HSE06 gives P substituting for O (site 2 of 2) in PdSO4 in C2/c (1 in 32) a theoretical maximum gap around the Fermi energy of 2.179 eV, a theoretical electronic gap between occupied and empty levels of 2.179 eV, a total spin magnetic moment of the cell of 1 Bohr magnetons and a highest spin magnetic moment among all atomic sites of 0.390 Bohr magnetons.

r2SCAN-L gives Zr2Si in I4/mcm an electronic density of states near the Fermi level (within about 0.4 eV) of 0.595 states/eV per atom.

SG4 predicts that the (110) face of Mg2NbPd3 in P4/mmm (6.2 Å slab) (remark: doubtful: it includes the strain energy of another functional's geometry) has a surface formation energy of 1.7 J/m^2.

PET-OMat-S (machine-learned potential) predicts that the (11-20) face of LaFe2Si in R-3m (8.1 Å slab) has a surface formation energy of 1.5 J/m^2.

PBEsol predicts that a neutral Sc vacancy (V_{Sc}) (13-fold site) in Sc6NiGa2 in P-62m (supercell of 27 atoms) has an electronic density of states near the Fermi level (within about 0.4 eV) of 1.291 states/eV per atom, a spin polarisation near the Fermi level of 1.78 % and a highest spin magnetic moment among all atomic sites of 0.073 Bohr magnetons.

HSE06+D3(BJ) gives Ga-site Zn (Zn_{Ga}) (site 2 of 4) in Ga4Te3S in P-3m1 (site fraction 1/24) (remark: doubtful) a theoretical electronic gap between occupied and empty levels of 0.000 eV.

PBEsol gives the (001) face of CrNi4 in I4/m (6.9 Å slab) a surface formation energy of 2.9 J/m^2.

r2SCAN gives Ba2Au4SiGeS4Se4 in P2 a mean interatomic distance between germanium and its 4 nearest neighbouring atoms of 2.314 Å and a mean interatomic distance between silicon and its 4 nearest neighbouring atoms of 2.227 Å.

MS1 predicts that Mg3RhAg2 in P4/mmm (remark: doubtful: it includes the strain energy of another functional's geometry) has a formation energy of -0.4 eV/atom.

SevenNet-l3i5 (machine-learned potential) predicts that Ti4NbGa3 in I4/mcm has a formation energy of -0.4 eV/atom.

PBEsol predicts that La2Y2AlGa3 in P-4m2 has a formation energy of -0.5 eV/atom.

HSE06 predicts that Sb substituting for As (site 3 of 3) in Al2PAs in Pmm2 (1 in 6) has a theoretical maximum gap around the Fermi energy of 1.817 eV and a theoretical electronic gap between occupied and empty levels of 1.817 eV.

r2SCAN gives the (010) face of LiFeAl2O6 in C2/m (8.4 Å slab) (remark: not the ground state) an electron affinity (EA) of 5.4 eV.

r2SCAN gives Nb2W3MoC6 in Pmm2 an electronic density of states near the Fermi level (within about 0.4 eV) of 0.438 states/eV per atom.

r2SCAN+SOC gives Ga-site Ir (Ir_{Ga}) in V2GaC MAX phase (site fraction 1/8) a substitution energy E_sub of 0.4 eV.

vdW-DF-C09 gives a neutral Ir vacancy in TaIrSi in Pnma (24-atom cell) an electronic density of states near the Fermi level (within about 0.4 eV) of 0.404 states/eV per atom.

HSE06 predicts that Ag-site Pb (Pb_{Ag}) in La3Ag2Al7 in R-3m (site fraction 1/8) has a substitution energy E_sub of 1.1 eV.

HSE06 gives Ga-site Ti (Ti_{Ga}) (site 1 of 2) in SrGa4O7 in C2/c (site fraction 1/8) (remark: doubtful: it includes the strain energy of another functional's geometry) a substitution energy E_sub of -2.5 eV.

r2SCAN gives a neutral Sc vacancy (V_{Sc}) (site 2 of 2) in Sc3TiN4 in Cmmm (supercell of 32 atoms) an electronic density of states near the Fermi level (within about 0.4 eV) of 0.095 states/eV per atom.

LDA gives a neutral In-on-As antisite (site 3 of 3) in In6P2As3Sb in C2 (36-atom cell, from the pure elements) (remark: doubtful: it includes the strain energy of another functional's geometry) a defect formation enthalpy ΔH_f of 1.6 eV.

MS-PBEl predicts that a neutral Zr vacancy (V_{Zr}) (next to 2 S and 4 Se) in ZrSSe in P2/m (24-site supercell, all Δμ = 0 relative to the elemental phases) (remark: doubtful: it includes the strain energy of another functional's geometry) has a defect formation enthalpy ΔH_f of 6.6 eV.

PBEsol gives the (11-20) face of wurtzite InBi (4.7 Å slab) an electron affinity (EA) of 3.5 eV.

MS-B86bl predicts that the (11-20) face of VTi3C3N in R3m (6.0 Å slab) has an electronic density of states near the Fermi level (within about 0.2 eV) of 0.499 states/eV per atom.

r2SCAN predicts that Fe6Co6NiPd in Amm2 has a magnetic moment per atom of 2.1 Bohr magnetons per atom.